Calculated properties

Formula; Space group; Functional; Result
VNaFr₂Cl₆; Fm-3m, #225; r2SCAN+U+rVV10; "mean Bader charge (Fr) 0.88 e; mean Bader charge (Na) 0.89 e; mean Bader charge (V) 1.81 e; mean Bader charge (Cl) -0.74 e"
RhZr₂Hf; P4/mmm, #123; DFT (r2SCAN); "mean Bader charge (Hf) -0.24 e; mean Bader charge (Zr) 0.96 e; mean Bader charge (Rh) -1.68 e"
AuPdHf₄; P4/mmm, #123; DFT (r2SCAN); "mean Bader charge (Pd) -1.53 e; mean Bader charge (Au) -1.50 e"
Au₃Ca₅; P6₃/mcm, #193; DFT (r2SCAN); "mean Bader charge (Ca) 1.29 e; mean Bader charge (Au) -2.15 e"
CoWB; P2₁/m, #11; DFT (r2SCAN); "mean Bader charge (W) 1.02 e; mean Bader charge (Co) -0.17 e; mean Bader charge (B) -0.85 e"
CuNi₂; I4/mmm, #139; DFT (r2SCAN); "mean Bader charge (Ni) -0.01 e; mean Bader charge (Cu) 0.01 e"
Ba3In2I8; C2/m; r2SCAN+rVV10; "mean Bader charge (Ba) 1.50 e; mean Bader charge (In) 0.65 e; mean Bader charge (I) -0.73 e"
GaPdIrMg; F-43m, #216; DFT (r2SCAN); "mean Bader charge (Mg) 1.62 e; mean Bader charge (Ir) -1.48 e; mean Bader charge (Pd) -0.74 e; mean Bader charge (Ga) 0.60 e"
PbNa₂TeO₆; Pnn2, #34; DFT (r2SCAN); "mean Bader charge (Na) 0.88 e; mean Bader charge (Pb) 2.16 e; mean Bader charge (Te) 3.39 e; mean Bader charge (O) -1.22 e"
La2InRhO6; P21/c; DFT (r2SCAN); "mean Bader charge (La) 2.15 e; mean Bader charge (In) 1.93 e; mean Bader charge (Rh) 1.34 e; mean Bader charge (O) -1.26 e"
PdRuSc₄; P4/mmm, #123; DFT (r2SCAN); "mean Bader charge (Sc) 1.12 e; mean Bader charge (Ru) -2.34 e; mean Bader charge (Pd) -2.14 e"
PbCl2-type barium chloride; -; r2SCAN+rVV10; "mean Bader charge (Ba) 1.61 e; mean Bader charge (Cl) -0.81 e"
HfBr₂Cl₆; C2/c, #15; r2SCAN+rVV10; "mean Bader charge (Hf) 2.46 e; mean Bader charge (Br) 0.19 e; mean Bader charge (Cl) -0.48 e"
Al₇Ga₅; C2/m, #12; DFT (r2SCAN); "mean Bader charge (Ga) -0.49 e; mean Bader charge (Al) 0.35 e"
D03 AlV₃; -; DFT (r2SCAN); "mean Bader charge (V) 0.09 e; mean Bader charge (Al) -0.28 e"
VPd12Ag3; P4/mmm; DFT (r2SCAN); "mean Bader charge (V) 1.32 e; mean Bader charge (Pd) -0.15 e; mean Bader charge (Ag) 0.15 e"